Simulation summary

r²SCAN+rVV10 run on P21/c monoclinic phase of ZrO₂ with Ca dopants at 3.12% of cation sites and charge-neutralizing O vacancies at 1.56% of sites, Zr₃₁CaO₆₃ SQS supercell, one configuration, matched to the polar phase's (001) plane at -1% biaxial strain, own lowest-energy orientation finished: crystal density = 5.822 g/cc, effective polar phonon frequency = 357 cm⁻¹